DFT results

With HSE06, we obtain for Ti₃WZn₂ in #123 a volume of 16 Å³/atom.

With optPBE-vdW, we obtain for Sn₃TeSe₅ in #146 a volume of 29 Å³/atom.

Calculations on Pd₃Au in #139 ((100) biaxial strain, ε = -2.25%) with r2SCAN yield a volume of 15 Å³/atom.

With PBEsol, we obtain for Hf₂TiNbN₄ in #10 a volume of 11 Å³/atom.

Calculations on 2H-SnS₂ (-2% [11̄00] uniaxial strain) with rev-vdW-DF2 yield a volume of 23 Å³/atom.

With LDA, we obtain for ZrNbB₄ in #51 (superlattice period 2 + 2) a volume of 9 Å³/atom.

With PBEsol, we obtain for Y₂Fe₂CSi₂ in #12 (P = 4.5 GPa) a volume of 14 Å³/atom.

Calculations on MgZn₂S₃ in #119 with PBEsol yield a volume of 20 Å³/atom.